formula; theory; remark; ΔG_ads (harmonic approximation, 200 °C, 10 Pa) [eV]; ΔG_ads (harmonic approximation, 300 °C, 10 Pa) [eV]; ΔG_ads (harmonic approximation, 400 °C, 10 Pa) [eV]
Al(N(CH3)2)(CH3)2 adsorbed on Mo(110); RPBE//rev-vdW-DF2; "the same calculation in rev-vdW-DF2 missed its lab check on binding energies; some starts fell apart, so it may be short-lived"; 0.59; 0.90; 1.20
SiI3CH3 adsorbed on Si-terminated tetragonal MoSi2(112); optB88-vdW//rev-vdW-DF2; the same calculation in rev-vdW-DF2 missed its lab check on binding energies; 0.46; 0.73; 0.99